amorphous SiO2 film on amorphous InGaZnO4, O atom (bonded to 1 O at 1.44 Å and 2 Ga at 1.93 to 2.11 Å; 4.2 Å from the defect's centre; 5.7 Å into the amorphous InGaZnO4 from the other interface) at interstitial O (charge 0; 6.2 Å into the amorphous InGaZnO4 from the interface) in a stack
functional: r2SCAN ΔSCF on HSE06 geometries
remark: atoms' shifts narrowly missed their lab check; one small model of the interface; includes a wider rearrangement of the stack; atoms move off their sites
O 1s BE shift vs. the same atom without the defect: 2.46 eV

β-Ga2O3 (C2/m), Mg on Ga's site next to Mg on Ga's site, charge +1, spin 3/2, on the Ga site with 6 O at a mean 2.00 Å and the Ga site with 6 O at a mean 2.00 Å, about C1 symmetry, nucleus: Mg with 6 O at 1.97 to 2.15 Å, part of the defect, 2.15 Å from the atom with the most spin
functional: r2SCAN on HSE06 geometries
remark: the isotropic part lacks core polarization
isotropic part of the ²⁵Mg hyperfine tensor: 1.25 MHz
b(²⁵Mg) = (A∥ − a)/2: 0.05 MHz